First-principles data

Calculations on the (213̄1) surface of Nb₃TaCd₄O₁₄ [#166] with r2SCAN yield a surface energy γ of 1.21 J m⁻².

With r2SCAN, we obtain for the (121) surface of Be₆Ni₅ [#71] (NM calculation) a surface energy γ of 2.41 J m⁻².

Calculations on the (621) surface of GaNb₃ [#123] with r2SCAN yield a surface energy γ of 2.31 J m⁻².

Calculations on the (310) surface of Th5Pt2In4 [Pbam] with r2SCAN yield a surface energy γ of 1.14 J m⁻².

With PBEsol, we obtain for the (001) surface of Sc₃Lu₂O₇ [#12] a surface energy γ of 1.41 J m⁻².

Calculations on the (0001) surface of Hf2N [P-3m1] with r2SCAN yield a surface energy γ of 2.42 J m⁻².

With r2SCAN, we obtain for the (021) surface of AlGaHf₂ [#14] a surface energy γ of 1.75 J m⁻².

With r2SCAN, we obtain for the (001) surface of Pd₃LaCa₄ [#140] a surface energy γ of 0.53 J m⁻².